Calculated properties

BiGeSbSe4, magnesium replacing antimony (Mg_Sb) in a sheet, sublattice concentration 1/4 | GGA-PBE (remark: doubtful) | electron work function 5.4 eV
CaSi2, (11-20) film, around 8 angstroms thick, outermost calcium swapped out for strontium | r2SCAN meta-GGA | electron work function 3.4 eV